Simulation summary

We ran r2SCAN on a Zn atom (bonded to 5 O at 2.00 to 2.17 Å) in amorphous In-Ga-Zn-O (In:Ga:Zn = 5:1:3) (quenched structure 5, no defects) (remark: such values missed their lab check; a learned potential made the glass) and found that its ⁶⁷Zn NMR quadrupolar coupling parameter C_Q is -21.1 MHz and its electric field gradient asymmetry parameter is 0.85.

We ran HSE06 on r²SCAN geometries on a Zn atom (neighbours O at 1.90, 1.92 and 1.96 Å; nearest metal Zn at 2.91 Å; 2.24 Å from the defect) at an O vacancy (charge +2; the missing O was bonded to 2 In and 2 Zn; nearest metals In at 2.2 Å, Zn at 2.2 Å, In at 2.3 Å, Zn at 2.8 Å and Zn at 3.4 Å) in amorphous indium-zinc oxide (1:2 In:Zn) (remark: such values missed their lab check; a learned potential made the glass) and found that its ⁶⁷Zn NMR quadrupolar coupling parameter C_Q is 50.2 MHz and its electric field gradient asymmetry parameter is 0.48.

When a Zn atom (bonded to 4 O; 3.74 Å from the defect) at an O vacancy holding one H (charge +1; as H on metal; the missing O was bonded to 3 In and 1 Zn; nearest metals In at 2.1 Å, Zn at 2.4 Å, In at 2.6 Å, In at 2.7 Å and In at 3.0 Å) in amorphous In-Zn oxide (In:Zn = 2:1) is calculated with r2SCAN (remark: such values missed their lab check; a learned potential made the glass; includes a lasting rearrangement of the glass), the ⁶⁷Zn NMR quadrupolar coupling parameter C_Q is 23.9 MHz and the electric field gradient asymmetry parameter is 0.59.

We ran r2SCAN on a Zn atom (bonded to 4 O; 2.99 Å from the defect) at interstitial H (charge +1; as a hydroxyl; nearest metals Zn at 2.4 Å, Ga at 2.4 Å, Zn at 2.4 Å, Ga at 2.6 Å and Zn at 3.0 Å) in amorphous gallium-zinc oxide (1:1 Ga:Zn) (remark: such values missed their lab check; a learned potential made the glass) and found that its ⁶⁷Zn NMR quadrupolar coupling parameter C_Q is 5.4 MHz and its electric field gradient asymmetry parameter is 0.80.

We ran LAK on r²SCAN geometries on a Zn atom (bonded to 4 O; 2.56 Å from the defect) at interstitial H (charge +1; as a hydroxyl; nearest metals In at 2.4 Å, Zn at 2.6 Å, In at 2.6 Å, In at 2.9 Å and Ga at 3.0 Å) in amorphous In-Ga-Zn-O (In:Ga:Zn = 3:1:1) (remark: such values missed their lab check; a learned potential made the glass) and found that its ⁶⁷Zn NMR quadrupolar coupling parameter C_Q is -15.7 MHz.

When a Zn atom (bonded to 4 O at 1.93 to 2.08 Å) in amorphous gallium-zinc oxide (1:2 Ga:Zn) (quenched structure 5, no defects) is calculated with HSE06 on r²SCAN geometries (remark: such values missed their lab check; a learned potential made the glass), the ⁶⁷Zn NMR quadrupolar coupling parameter C_Q is 26.0 MHz.

We ran HSE06 on r²SCAN geometries on a Zn atom (bonded to 4 O; 3.90 Å from the defect) at an O vacancy holding one H (charge -1; as H on metal; the missing O was bonded to 4 Zn; nearest metals Zn at 1.8 Å, Zn at 1.9 Å, Zn at 2.1 Å, Zn at 2.1 Å and Ga at 3.5 Å) in amorphous In-Ga-Zn oxide (In:Ga:Zn = 5:1:6) (remark: such values missed their lab check; a learned potential made the glass; it may ionize in a larger cell; metals trap two of the electrons, and in HSE06 such forms are almost never as stable as charge +1) and found that its ⁶⁷Zn NMR quadrupolar coupling parameter C_Q is 26.6 MHz.

We ran HSE06 on r²SCAN geometries on a Zn atom (bonded to 4 O; 3.05 Å from the defect) at an O vacancy holding two H (charge +2; as one H on metal and a hydroxyl; the missing O was bonded to 2 In and 1 Ga; nearest metals Ga at 1.8 Å, In at 2.1 Å, In at 2.5 Å, Ga at 2.9 Å and Zn at 3.1 Å) in amorphous In-Ga-Zn-O (In:Ga:Zn = 2:3:1) (remark: such values missed their lab check; a learned potential made the glass; the sign means little, as η is near 1) and found that its ⁶⁷Zn NMR quadrupolar coupling parameter C_Q is -25.7 MHz.